{"compound": "a shorted capacitor of polar (Pca21) Hf0.5Zr0.5O2 (001) between Mo(110) electrodes", "system": "8 cation planes thick, ordered alloy, bcc Mo strained to fit the film, abrupt single-domain model, polarization counted from cubic fluorite, with Al in place of all the outermost cations and 1/2 O removed for each outermost cation at its top interface, polarized toward the top interface", "method": "TASK on r2SCAN+rVV10 geometries", "remark": "not checked against measurements", "electric field in the film perpendicular to the interfaces (positive in the polarisation direction) [MV/cm]": -3.5}
{"compound": "wurtzite-phase Al0.67Sc0.33N(0001) layer between two molybdenum (110) contacts held at the same potential", "system": "8 cation planes thick, ordered alloy with zigzag chains of the rarer cation, bcc Mo strained to fit the film, single domain, with 1/3 F added for each outermost cation at its top interface, polarized toward the top interface", "method": "PBEsol on r2SCAN+rVV10 geometries", "remark": "not checked against measurements", "electric field in the film perpendicular to the interfaces (positive in the polarisation direction) [MV/cm]": 1.9}